First-principles data

Formula & Symmetry & Case & Method & Remark & γ_surf [J m⁻²] \\
\hline
TaRu3Ge2 & P4/mmm & (101) surface, 11.4 Å film & DFT-HSE06 & doubtful: it includes the strain energy of another functional's geometry & 1.94 \\
BNbO4 & F-43m, cubic & (110) slab, 8.1 Å thick film & SevenNet-l3i5 (machine-learned potential) & - & 1.84 \\
Ba5Ca & P-62m & (10-10) surface, 6.4 Å film & r²SCAN+SOC & doubtful: the cells may differ in a second way, such as a distortion that only some of them made, so their differences needn't come from the stated change & 0.34 \\
Hf2CSb & R-3m, rhombohedral & (11-20) slab, 8.5 Å thick film & PET-MAD-S 1.6 (machine-learned potential) & - & 2.02 \\
CuGe2As3 & Imm2 & (100) surface, 4.0 Å film & DFT-r2SCAN & - & 0.57 \\
IrRh2Ni2Al5 & R3m & (11-20) surface, 8.3 Å film & DFT-HSE06 & doubtful: it includes the strain energy of another functional's geometry & 1.83 \\
Ag7Cu3 & P4mm, tetragonal & (110) slab, 4.0 Å thick film & r²SCAN+SOC & doubtful: it includes the strain energy of another functional's geometry & 1.15 \\
LuFe2Si2 & I4/mmm, tetragonal & (100) slab, 5.8 Å thick film & HSE12s & doubtful: it includes the strain energy of another functional's geometry & 0.00 \\